Task: estimate the TM result for a (010)-oriented GaAl4P4As surface [Cm] (3.9 Å film).
Answer: CBM depth below vacuum 3.70 eV

Q: What does PBEsol+D3(BJ) give for a freestanding sheet of As2Se3 [P-3m1] (3 layers)?
A: The CBM depth below vacuum is 4.48 eV.

Q: What does DFT-HSE06 give for a thin (110)-oriented layer of B4CO4 (about 12 Å thick (on the ordered crystal's own axes))?
A: The CBM depth below vacuum is 2.31 eV.

Q: What does DFT-HSE06 give for a (110)-oriented BaCaZnAs2 surface [Cmc21] (12.5 Å film)?
A: The CBM depth below vacuum is 1.68 eV.

Q: What does DFT-HSE06 give for a (010)-oriented Cd5Se3Te2 surface [R3m] (4.4 Å film)?
A: The CBM depth below vacuum is 3.38 eV.

Task: estimate the HISS result for a neutral Te-on-Pt antisite defect (Te_Pt) in a sheet of PtTeCl2 (32-atom cell).
Answer: CBM depth below vacuum 5.13 eV

Task: estimate the DFT-r2SCAN result for the (100) surface of Mg2CdS2Se [Cmc21] (18.5 Å film).
Answer: CBM depth below vacuum 3.35 eV

Q: What does DFT-PBEsol give for a (010)-oriented Al2O3 surface [C2/c] (11.5 Å film)?
A: The CBM depth below vacuum is 3.58 eV.
In the lab, Al2O3 (amorphous) shows an electron affinity of 3 eV.

Q: What does DFT-HSE06 give for the (010) surface of Sr2AuN [P21/m] (7.8 Å film)?
A: The CBM depth below vacuum is 2.66 eV.

Task: estimate the DFT (LDA) result for the (010) surface of Ag2TeS2Se [Cmc21] (8.4 Å film).
Answer: CBM depth below vacuum 4.26 eV

Q: What does DFT-HSE06 give for the (11-20) surface of Cs2PtF6 [P-3m1] (6.2 Å film)?
A: The CBM depth below vacuum is 2.33 eV.

Q: What does DFT-HSE06 give for a (010)-oriented SrYAgSTe2 surface [Cmcm] (21.4 Å film)?
A: The CBM depth below vacuum is 2.17 eV.

Q: What does DFT-HSE06 give for a (100)-oriented Cd2OSe surface [Cmc21] (3.7 Å film)?
A: The CBM depth below vacuum is 3.68 eV.

Q: What does HISS give for a (11-20)-oriented CdZn3Se2Te2 surface [P3m1] (4.2 Å film)?
A: The CBM depth below vacuum is 2.90 eV.

Task: estimate the HSEsol result for a (11-20)-oriented CaHgI2 surface [R-3m] (15.4 Å film).
Answer: CBM depth below vacuum 2.21 eV

Q: What does HLE17 give for a freestanding sheet of InGaTe2 [P3m1] (1 layer) (remark: doubtful)?
A: The CBM depth below vacuum is 5.00 eV.

Task: estimate the DFT-r2SCAN result for a (110)-oriented PaCl4 surface [I41/amd] (8.8 Å film).
Answer: CBM depth below vacuum 5.80 eV

Task: estimate the vdW-DF2 result for the (010) surface of SnSiGe2 [Pmc21] (14.2 Å film, hydrogen-capped).
Answer: CBM depth below vacuum 4.05 eV

Q: What does rMS-RPBEl give for the (010) surface of TlCdSb [Pnma] (7.4 Å film)?
A: The CBM depth below vacuum is 3.80 eV.

Task: estimate the DFT-r2SCAN result for a (11-20)-oriented MgPbSSe surface [P-6m2] (8.0 Å film).
Answer: CBM depth below vacuum 3.41 eV

Q: What does HSE06+D3 give for a sheet of SiBiTe3 [R-3] (1 layer)?
A: The CBM depth below vacuum is 3.73 eV.

Q: What does r²SCAN+D3(BJ)-ATM give for a (010)-oriented InAl3P3As surface [Cm] (6.0 Å film)?
A: The CBM depth below vacuum is 4.87 eV.

Q: What does DFT (LDA) give for a neutral P-site vacancy (V_P) in a sheet of AuPS2 (32-atom cell) (remark: doubtful)?
A: The CBM depth below vacuum is 5.55 eV.

Task: estimate the HSE12 result for a (0001)-oriented MgMn2F6 surface [R-3] (5.1 Å film).
Answer: CBM depth below vacuum 2.26 eV

Task: estimate the rMS-RPBEl result for the (100) surface of Cd2ZnSeTe2 [Cmc21] (13.2 Å film).
Answer: CBM depth below vacuum 3.72 eV

Q: What does DFT-HSE06 give for a thin (110)-oriented layer of Pb3S2I2 (about 12 Å thick (on the ordered crystal's own axes))?
A: The CBM depth below vacuum is 3.41 eV.

Q: What does DFT-r2SCAN give for a (11-20)-oriented SrAlSiH surface [P3m1] (4.2 Å film)?
A: The CBM depth below vacuum is 3.08 eV.

Q: What does DFT (LDA) give for a neutral Te vacancy (site 3 of 9) in a sheet of Sc2Bi2Sb2Te9 (30-atom cell) (remark: doubtful)?
A: The CBM depth below vacuum is 4.80 eV.

Q: What does r²SCAN+rVV10 give for a (101)-oriented LiYS2 surface [I41/amd] (9.7 Å film)?
A: The CBM depth below vacuum is 3.33 eV.

Q: What does DFT-r2SCAN give for a (010)-oriented Y2Te3 surface [Fddd] (12.1 Å film)?
A: The CBM depth below vacuum is 4.06 eV.

Task: estimate the DFT-PBEsol result for a (010)-oriented SnGe5 surface [P21/m] (6.2 Å film, hydrogen-capped).
Answer: CBM depth below vacuum 3.52 eV

Q: What does r²SCAN+rVV10 give for a (010)-oriented BaCF surface [C2/m] (6.5 Å film)?
A: The CBM depth below vacuum is 0.74 eV.